[PW91] PtYSb (space group F-43m, cubic), Sc_Y defect, 1 in 8 (remark: doubtful: it includes the strain energy of another functional's geometry): energy of substitution = 0.25 eV
[MACE-MPA-0+D3(BJ) (machine-learned potential)] SbSBr (space group Pnma), Te substituting for Br, 1 in 8: energy of substitution = 1.63 eV
[PBE+D3(BJ)] hcp Al (space group No. 194), substitutional Bi atom, 1-in-48 replacement (remark: doubtful: it includes the strain energy of another functional's geometry): energy of substitution = 1.65 eV
[MACE-MPA-0 (machine-learned potential)] NbTaP2 (space group Imm2, orthorhombic), Ti_Ta defect, 1 in 9: energy of substitution = -0.54 eV
[PET-OMat-S (machine-learned potential)] CrTi2ZrN4 (space group P1), Ru substituting for Ti (site 2 of 2), 1 in 8: energy of substitution = 4.38 eV
[SevenNet-0 (machine-learned potential)] TiHf3C2N2 (space group P4mm, tetragonal), Cl_N defect (next to 2 Hf and 4 Ti), 1 in 8: energy of substitution = 2.20 eV
[PBEsol] In2MgS4 (space group I4_1/amd, tetragonal), Na_Mg defect, 1 in 4: energy of substitution = 2.15 eV
[WC] AlGaO3 (space group R3c, rhombohedral), Hg_Ga defect, 1 in 8 (remark: doubtful: it includes the strain energy of another functional's geometry): energy of substitution = 5.60 eV